Task: estimate the PBEsol result for RP-phase Sr5Ti4O13 ((001) film at +3% biaxial strain, space group Cmc21, the ideal Ruddlesden-Popper cell's axes a ≤ b) (remark: the same calculation in PBEsol on the r2SCAN+rVV10 structure missed its lab check).
Answer: electronic contribution to the permittivity along a 5.26, ε_∞ along b 5.26 and high-frequency relative permittivity parallel to the c axis 5.44

Q: What does scalar-relativistic ωB97M-V give for an isolated F⁰–Mg⁰ atom pair (most stable electronic state found, E = 0 for the dissociated atoms) (remark: not checked against measurements; the basis may hold a barely bound electron too tightly)?
A: The interatomic potential at 0.125 Å is 5767.7 eV.

Task: estimate the HISS result for N_O in amorphous In-Ga-Zn-O (In:Ga:Zn = 10:1:1) (mean of the values at the individual sites) (remark: a learned potential made the glass; not checked against measurements, and a related check on crystals missed; the sites that gave a value needn't be typical).
Answer: energy of the oxygen vacancy filling reaction with half a molecule of N2 (defect charge 0 unfilled and -1 filled, Fermi level at the conduction band minimum, negative if favoured) 0.36 eV and energy of the oxygen vacancy filling reaction with half a molecule of N2 (defect charge +2 unfilled and -1 filled, Fermi level at the conduction band minimum, negative if favoured) 0.06 eV

Task: estimate the RPBE//rev-vdW-DF2 result for SiHCl2* dissociation to SiHCl* + Cl* at the (211) surface of rhodium (remark: not checked against measurements).
Answer: ΔE_rxn (species adsorbed separately) -0.78 eV

Task: estimate the HSE06 result for oxygen vacancy near the a-SiO2/a-InGaZnO4 interface (model 2) (z = 2.3 Å into a-InGaZnO4 (z = 0 at interface 1), bonding neighbors: 1 Ga, 1 In, 1 Zn) (remark: one site in one model; a metastable level; the glass itself may hold the carrier; includes a wider rearrangement of the stack; this method missed its lab check).
Answer: thermodynamic charge-state transition energy (+1/0) measured from the valence band top of amorphous InGaZnO4 2.01 eV, depth of the (+1/0) defect level below the conduction band edge of amorphous InGaZnO4 0.61 eV, thermodynamic charge-state transition energy (+1/0) measured from the valence band top of amorphous SiO2 3.47 eV and depth of the (+1/0) defect level below the conduction band edge of amorphous SiO2 4.00 eV

Task: estimate the r²SCAN+rVV10 result for an isolated slab with 8 metal-atom layers built from bulk P42/nmc Hf0.5Zr0.5O2 in the (112) orientation (1 NH-for-O substitution(s) per 37 Å² surface cell on each side, layer-by-layer Hf/Zr ordering, indices of the 3.6 × 3.6 × 5.2 Å bulk cell) (remark: not checked against measurements; it may have no barrier to the lower form; sensitive to the arrangement of H; only metastable; the k-mesh can miss a band edge).
Answer: electron affinity (E_vac − bulk E_C), higher-E_vac face 2.42 eV and electron affinity χ of the lower-E_vac face, referenced to the bulk conduction band minimum 1.72 eV

Q: What does harmonic transition-state theory on RPBE//rev-vdW-DF2 give for the reaction cyclo[CH(SiH3)CHCHCHCH]* → cyclo[CH(SiH2)CHCHCHCH]* + H* on Si-terminated C54-TiSi2(111)?
A: The log10 of the reverse rate constant in s⁻¹ at 300 °C, per site at unit coverages is 8.9 and the log10 of the probability of reaction per surface impingement from the gas at 300 °C is -9.4.

Task: estimate the transition-state theory with Eckart tunneling on CCSD(T)//ωB97X-D3(BJ) result for the gas-phase reaction H2O + cyclo[OSiH2OSiH2OSiH2OSiH2] → HOSiH2OSiH2OSiH2OSiH2OH (second reactant: a molecular model of a siloxane ring of four Si; surface modeled: silica) (remark: not checked against measurements).
Answer: common logarithm of the high-pressure limiting rate coefficient in cm³ molecule⁻¹ s⁻¹ at 100 °C -30.0, common logarithm of the high-pressure limiting rate coefficient in cm³ molecule⁻¹ s⁻¹ at 200 °C -26.5, common logarithm of the high-pressure limiting rate coefficient in cm³ molecule⁻¹ s⁻¹ at 300 °C -24.2 and common logarithm of the high-pressure limiting rate coefficient in cm³ molecule⁻¹ s⁻¹ at 400 °C -22.5

Task: estimate the r²SCAN+rVV10 + harmonic transition-state theory on rescaled r²SCAN geometries and vibrations result for carbon diffusing interstitially in TiAl3 (titanium trialuminide) (I4/mmm) (direction of lowest diffusivity, approximately isotropic) (remark: not checked against measurements).
Answer: log10 of the diffusion coefficient in m²/s at 100 °C -36.3, log10 of the diffusion coefficient in m²/s at 400 °C -22.3, log10 of the diffusion coefficient in m²/s at 800 °C -16.0, apparent activation energy of the diffusion coefficient at 400 °C 2.31 eV and common logarithm of the diffusion frequency factor D₀ in m²/s at 400 °C -5.0

Q: What does transition-state theory on r²SCAN+rVV10 give for the reaction Ru(EtCp)2 → Ru(EtCp)* + EtCp* (Ru(EtCp)2 = bis(ethylcyclopentadienyl)ruthenium) at a full inhibitor layer of butanethiol (bound by BuSH → C4H9S* + ½ H2; 6.1 per nm²), less one molecule per cell, on clean (0001) surface of cobalt (A = 1.47 nm², P = 10 Pa) (remark: not checked against measurements; a structure isn't fully relaxed; a surface atom is drawn up, over an unknown barrier; an inhibitor lifts off the surface, over an unknown barrier; from a constrained structure, not a true saddle; includes a rearrangement of the surface; the final products' energy is unknown; the inhibitors move aside, over an unknown barrier; with estimated vibrations)?
A: The log10 of the net rate per site in s⁻¹ at 150 °C, ignoring competing reactions is -52.9, the log10 of the net rate per site in s⁻¹ at 250 °C, ignoring competing reactions is -43.0 and the log10 of the net rate per site in s⁻¹ at 350 °C, ignoring competing reactions is -36.3.

Q: What does LDA give for antipolar Pbca HfO2 co-doped with 3.12% Nb on the cation sublattice and 1.56% N on the anion sublattice (zero pressure, one Hf31NbO63N SQS) (remark: not checked against measurements)?
A: The smallest of the three pseudocubic lattice parameters is 4.945 Å, the length of the middle pseudocubic axis is 4.998 Å and the longest pseudocubic lattice parameter is 5.177 Å.

Task: estimate the HSE06 result for a substitutional chlorine impurity (Cl_O) in an amorphous oxide of In and Zn in the atomic ratio 2:1 (on a host O site, original nearest neighbours Zn (2.07 Å), Zn (2.10 Å), In (2.17 Å) and In (2.32 Å)) (remark: a learned potential made the glass; not checked against measurements; one site in one model; includes a lasting rearrangement of the glass).
Answer: charge-state transition level (+1/-1) under the CBM -1.63 eV

Task: estimate the ωB97M-V//ωB97X-D3(BJ) result for the reactant complex of the gas-phase reaction HfCpCl3 + Si(OH)(NH2)3 → Hf(OSi(NH2)3)CpCl2 + HCl (singlet; second reactant: a molecular model of a silanol on nitride; surface modeled: silicon nitride) (remark: not checked against measurements).
Answer: relative enthalpy at 298 K (vs. separated reactants) -108.0 kJ/mol

Q: What does r²SCAN give for an O atom (bonded to 1 In and 2 Zn; 3.83 Å from the defect) at an O vacancy holding two H (charge +2; as one H on metal and a hydroxyl; the missing O was bonded to 2 In and 1 Zn; nearest metals Zn at 1.9 Å, In at 2.0 Å, In at 2.3 Å, In at 3.2 Å and In at 3.4 Å) in In-Zn-O in the amorphous phase (In:Zn at. ratio 1:1) (remark: such values missed their lab check; a learned potential made the glass)?
A: The C_Q(¹⁷O) is 3.38 MHz and the asymmetry parameter of the nuclear quadrupole interaction is 0.29.

Task: estimate the r²SCAN+rVV10 result for tetragonal (P4mm) BaTiO3(001) sandwiched between short-circuited Pd(001) electrodes (17 cation planes thick, ending in BaO, fcc Pd strained to fit the film, abrupt single-domain model, planes counted from the interface that the polarization points away from) (remark: not checked against measurements).
Answer: mean QTAIM charge of the cations in cation plane 1 1.49 e, mean QTAIM charge of the cations in cation plane 2 2.28 e, mean QTAIM charge of the cations in cation plane 3 1.56 e, mean QTAIM charge of the cations in cation plane 4 2.29 e, mean QTAIM charge of the cations in cation plane 5 1.56 e and mean QTAIM charge of the cations in cation plane 6 2.29 e

Task: estimate the PBEsol ΔSCF on r²SCAN+rVV10 geometries result for a surface Si atom (bonded to 3 Si, and to S of the adsorbate; 0.3 Å below the adsorbate-free surface's top heavy atom) beside reacted SF4 (split into FS (on Si) and 3 × F (on Si)) on bare Si(100), with buckled dimers (p(2×2)) (coverage 0.85 per nm²) (remark: its lab check passed, but had no case like this; other products may be lower).
Answer: Si 2p3/2 BE (vs. E_vac of the adsorbate-free surface, one-point calibration to experiment) 104.63 eV and ΔE_B(Si 2p3/2) relative to the substrate line 0.29 eV

Task: estimate the rev-vdW-DF2 result for the surface reaction MoO2F2* + Zn* ⟶ MoO2F* + ZnF* on the Mo(110) slab (remark: this method missed its lab check; the saddle is only one stage's, and another may be higher; a lower path, on which other bonds change too, may exist; the barrier may be too low, as DFT didn't follow the whole path; DFT didn't follow the whole path).
Answer: E_act vs. separately adsorbed reactants 0.92 eV

Q: What does PBEsol on HSE06 geometries give for a missing germanium atom (v_{Ge}) in hexagonal germania (charge -1, spin 1/2, about C1 symmetry, nucleus: O with 1 Ge at 1.77 Å, with the most spin) (remark: this charge is never the stable one; another electronic state than HSE06's)?
A: The ¹⁷O Fermi contact term is -13.3 MHz, the ¹⁷O axial hyperfine parameter b with A∥ = a + 2b is 55.8 MHz, the ¹⁷O C_Q is 12.3 MHz and the spin density integrated over the atom's Voronoi cell is 0.782 electrons.

Q: What does HSE06 on r²SCAN+rVV10 geometries give for the H-MoSTe/WSe2 heterobilayer with AbA CaC stacking (top layer Te-Mo-S from the bottom up) (sites labeled bottom to top, uppercase for anions and lowercase for cations, strained to the same lattice parameter) (remark: not checked against measurements)?
A: The calculated band gap is 1.28 eV.

Q: What does HSE06 on r²SCAN geometries give for a Ga atom (neighbours O at 1.80, 1.90, 1.90, 1.97 and 2.00 Å; nearest metal Ga at 2.87 Å; 2.33 Å from the defect) at interstitial H (charge +1; as a hydroxyl; nearest metals Ga at 2.3 Å, Ga at 2.5 Å, Ga at 2.5 Å, In at 2.6 Å and Zn at 3.0 Å) in amorphous In-Ga-Zn-O (In:Ga:Zn = 2:2:1) (remark: such values missed their lab check; a learned potential made the glass)?
A: The ⁷¹Ga QCC (C_Q) is 18.4 MHz and the asymmetry parameter of the nuclear quadrupole interaction is 0.68.

Q: What does HSE06 at r²SCAN's lattice give for a beryllium substitutional on aluminum neighboring a magnesium substitutional on aluminum (Be_{Al}–Mg_{Al}) in 2H-aluminum nitride (defect charge 0, C1 point symmetry)?
A: The ⟨d(Be–N)⟩ over 3 N neighbors of the defect Be is 1.691 Å.

Q: What does r²SCAN+rVV10//rev-vdW-DF2 give for Si-terminated TaSi2(10-12) with an adsorbed I atom (remark: the same calculation in rev-vdW-DF2 missed its lab check; the surface itself rearranges)?
A: The adsorbate binding energy (negative = attractive) is -2.81 eV and the E_form using HI gas and H2 gas as references is -1.72 eV.

Task: estimate the PBEsol result for the band of the bend of OH bonded to Hf (one mode per cell) at the reacting site before the step O-H* + HfCl4 → O-HfCl3* + HCl on OH-covered monoclinic HfO2(-111) (2.3 terminal OH nm⁻², 2.3 bridging OH nm⁻²) (cell covering 1.3 square nanometres) (remark: not checked against measurements).
Answer: out-of-plane IR intensity per cell 19 km/mol

Task: estimate the harmonic transition-state theory on r²SCAN+rVV10//rev-vdW-DF2 result for SiCl3N(CH3)2(ads) → SiCl2N(CH3)2(ads) + Cl(ads) on Si-terminated CoSi2(111) (remark: the same calculation in rev-vdW-DF2 missed its lab check on barriers).
Answer: log10(k_1/s⁻¹), forward step, T = 200 °C 2.9, log10(k_1/s⁻¹), forward step, T = 300 °C 4.4, log10(k_1/s⁻¹), forward step, T = 400 °C 5.5, log10 of the reverse rate constant in s⁻¹ at 300 °C, per site at unit coverages -6.2 and log10 of the probability of reaction per surface impingement from the gas at 300 °C -7.8